Simulation summary

crystal  case  method  remark  result
non-crystalline Ga-Zn oxide of metal composition Ga:Zn = 1:5  O atom (bonded to 1 Ga and 2 Zn; 3.24 Å from the defect) at an O vacancy holding one H (charge +1; as H on metal; the missing O was bonded to 1 Ga and 3 Zn; nearest metals Ga at 1.8 Å, Zn at 2.0 Å, Zn at 2.5 Å, Zn at 2.7 Å and Ga at 3.2 Å)  DFT-r2SCAN  such values missed their lab check; a learned potential made the glass  ¹⁷O C_Q 5.90 MHz; asymmetry parameter η of the electric field gradient tensor 0.10
amorphous In-Ga-Zn-O (In:Ga:Zn = 2:3:1)  O atom (bonded to 1 In, 1 Ga and 2 Zn; 3.31 Å from the defect) at an O vacancy holding one H (charge +1; as H on metal; the missing O was bonded to 1 In, 2 Ga and 1 Zn; nearest metals Ga at 2.0 Å, Zn at 2.1 Å, In at 2.3 Å, Ga at 2.4 Å and Ga at 3.4 Å)  HSE06 on r2SCAN geometries  such values missed their lab check; a learned potential made the glass; includes a lasting rearrangement of the glass  ¹⁷O C_Q -1.57 MHz
non-crystalline In-Zn oxide of metal composition In:Zn = 1:2  O atom (bonded to 1 In and 2 Zn; to 1 In and 3 Zn without the defect; 1.68 Å from the defect) at interstitial H (charge -1; as a hydroxyl; nearest metals Zn at 2.2 Å, Zn at 2.4 Å, Zn at 2.5 Å, In at 2.7 Å and In at 2.7 Å)  HSE06 on r2SCAN geometries  such values missed their lab check; a learned potential made the glass; metals trap two of the electrons, and in HSE06 such forms are almost never as stable as charge +1; includes a lasting rearrangement of the glass  ¹⁷O C_Q 3.39 MHz
amorphous Ga₂O₃  O atom (bonded to 3 Ga; 3.12 Å from the defect) at interstitial H (charge +1; as a hydroxyl; nearest metals Ga at 2.5 Å, Ga at 2.5 Å, Ga at 2.6 Å, Ga at 2.8 Å and Ga at 2.8 Å)  LAK on r2SCAN geometries  such values missed their lab check; a learned potential made the glass  ¹⁷O C_Q 5.33 MHz
amorphous In-Ga-Zn-O (In:Ga:Zn = 2:1:2)  O atom (neighbours Ga at 1.84 Å (which has 4 O), Zn at 1.97 Å (3 O), In at 2.08 Å (4 O); 2.7 Å from the defect) at an O vacancy holding one H (charge +1; as H on metal; the missing O was bonded to 2 In and 1 Zn; nearest metals In at 2.0 Å, Zn at 2.1 Å, In at 2.1 Å, Zn at 2.9 Å and Ga at 3.6 Å)  HSE06 on r2SCAN geometries  such values missed their lab check; a learned potential made the glass  ¹⁷O C_Q 5.44 MHz; asymmetry parameter η of the electric field gradient tensor 0.67
amorphous In-Ga-Zn-O (In:Ga:Zn = 5:1:6)  O atom (bonded to 2 In and 1 Ga; to 3 In and 1 Ga without the defect; 3.43 Å from the defect) at interstitial H (charge -1; as a hydroxyl; nearest metals Zn at 2.6 Å, In at 2.7 Å, Ga at 2.8 Å, Zn at 2.8 Å and In at 2.8 Å)  LAK on r2SCAN geometries  such values missed their lab check; a learned potential made the glass; it may ionize in a larger cell; metals trap two of the electrons, and in HSE06 such forms are almost never as stable as charge +1  ¹⁷O C_Q 3.93 MHz
amorphous In-Ga-Zn-O (In:Ga:Zn = 1:1:2)  O atom (bonded to 1 In, 1 Ga and 1 Zn; 3.61 Å from the defect) at an O vacancy (charge +2; the missing O was bonded to 4 Zn; nearest metals Zn at 1.9 Å, Zn at 2.2 Å, Zn at 2.4 Å, Zn at 2.7 Å and Zn at 2.9 Å)  DFT-r2SCAN  such values missed their lab check; a learned potential made the glass  ¹⁷O C_Q 5.85 MHz; asymmetry parameter η of the electric field gradient tensor 0.45
amorphous In-Ga-Zn-O (In:Ga:Zn = 10:1:1)  O atom (bonded to 3 In and 1 Ga; 2.98 Å from the defect) at interstitial H (charge +1; as a hydroxyl; nearest metals In at 2.6 Å, Ga at 2.7 Å, In at 2.7 Å, In at 3.3 Å and In at 3.4 Å)  DFT-r2SCAN  such values missed their lab check; a learned potential made the glass; includes a lasting rearrangement of the glass  ¹⁷O C_Q -1.70 MHz; asymmetry parameter η of the electric field gradient tensor 0.44